First-principles data

[r²SCAN] S_Si–H complex near the SiO2/Si(001) interface (model 3), z = 3.7 Å into Si, with z = 0 at interface 1 (remark: one site in one model; one charge is only metastable; the same calculation in HSE06 missed its lab check): thermodynamic transition level ε(+1/0) relative to the Si valence band maximum = 0.86 eV, thermodynamic transition level ε(0/-1) relative to the Si valence band maximum = 0.99 eV